Computed values

We ran HSE06+D3 on CaAgTeI in R-3m (remark: without LO-TO splitting) and found that its highest Γ-point phonon frequency is 216 cm⁻¹.
We ran PBEsol on CGe<sub>2</sub>Si<sub>5</sub> in I-42m (remark: without LO-TO splitting) and found that its highest Γ-point phonon frequency is 666 cm⁻¹.
We ran r2SCAN on AuLaSrSTe<sub>2</sub> in Cmcm (+0.8% biaxial strain in the (001) plane) (remark: without LO-TO splitting) and found that its highest Γ-point phonon frequency is 239 cm⁻¹.
When CoLa in R-3m is calculated with r2SCAN (remark: without LO-TO splitting), the highest Γ-point phonon frequency is 231 cm⁻¹.